DFT results

Calculations on the cubic NbW2Mo(110) surface (F-43m, cubic) (t_film = 4.5 Å) with r²SCAN+SOC yield a specific surface energy of 3.1 J m⁻². With DFT-HSE06, we obtain for a neutral Al antisite on the In site (AlIn) (site 2 of 4) in monoclinic In2Al2N3As (Pm, monoclinic) (32 atoms per supercell, pure elements as reference) (remark: doubtful: it includes the strain energy of another functional's geometry) a defect formation energy of -2.1 eV.